Within r2SCAN with semicore states, a Ga atom (bonded to 5 O at 1.90 to 2.11 Å) in amorphous InGaZnO4 generated with a cooling rate of 270 K/ps (undefected host, quenched structure no. 4) (remark: such values missed their lab check; a learned potential made the glass) is found to have a quadrupole coupling C_Q of ⁷¹Ga of -12.3 MHz.